Calculated properties

Al3B2P5 (Imm2); r²SCAN; E_form -0.4 eV per atom
ScZn₂Si (#123); optB86b-vdW; E_form -0.4 eV per atom
Pb₃SiGe₈ (#1); LDA (remark: doubtful: it includes the strain energy of another functional's geometry); E_form 0.2 eV per atom
Cd3Hg3Se2Te3S (Cm); rev-vdW-DF2 (remark: doubtful: it includes the strain energy of another functional's geometry); E_form -0.3 eV per atom
Ag₂NiCu (#123); rMS-RPBEl; E_form 0.2 eV per atom
NbAgCu4 (F-43m); MS-B86bl; E_form 0.1 eV per atom
HfZrPtS6 (Cm); rVV10; E_form -1.2 eV per atom
CoPdSi₄ (#166); LDA; E_form -0.5 eV per atom
IrPtGe (F-43m); RPA@r²SCAN; E_form -0.2 eV per atom
Sc₃Ru₂Rh (#164); PBEsol; E_form -0.7 eV per atom
RbRhF₆ (#166); PBEsol (remark: doubtful: two programs disagree under PBEsol); E_form -1.9 eV per atom
Ti₂MoC₂Si (#187); HSE06; E_form -0.7 eV per atom
AgAuSe₂ (#12); PBEsol; E_form -0.1 eV per atom
ordered Zr₄Al₀.₅In₀.₅ (#83); r²SCAN+SOC; E_form -0.2 eV per atom
Sc₂SbS (#160); mBEEF; E_form -1.3 eV per atom
TaAuZn₂ (#225); MACE-MPA-0 (machine-learned potential); E_form 0.2 eV per atom
Cu₂CdSiS₂TeSe (#1); MS2 (remark: doubtful: it includes the strain energy of another functional's geometry); E_form -0.3 eV per atom
Sr₂GaSi₃ (#25); mBEEF; E_form -0.4 eV per atom
In₄AlAs₂Sb₃ (#44); LDA; E_form -0.2 eV per atom
Sr₄SnS₅ (#139); r²SCAN; E_form -2.1 eV per atom
La₃Fe₆Si₂Ge (#12); LDA (remark: doubtful: it includes the strain energy of another functional's geometry); E_form -0.2 eV per atom
Li₂ZnSi (#216); PBEsol; E_form -0.3 eV per atom
Ag2ZnPbSe4 (I-4); r²SCAN+rVV10 (remark: doubtful: it includes the strain energy of another functional's geometry); E_form -0.3 eV per atom
KTlTe₂ (#140); PBEsol; E_form -0.5 eV per atom
HfTiN2S (I4mm); r²SCAN; E_form -1.7 eV per atom
Ti₅CuAl₄ (#123); PBEsol; E_form -0.4 eV per atom
Na6S2Se (I4/mmm); PET-OMat-S (machine-learned potential); E_form -1.1 eV per atom
RbLuIn₂I₆ (#146); PBEsol; E_form -1.2 eV per atom
RbNa₂BN₂ (#139); WC; E_form -0.5 eV per atom
KHBr₂ (#166); vdW-DF2 (remark: doubtful: it relaxed to a cell whose proportions differ from the given one's by over 8%); E_form -1.3 eV per atom
Ru₄SnN₂O (#187); r²SCAN; E_form 0.3 eV per atom
NaAgTl₂S₂Se₂ (#5); PET-OMAD-S (machine-learned potential); E_form -0.3 eV per atom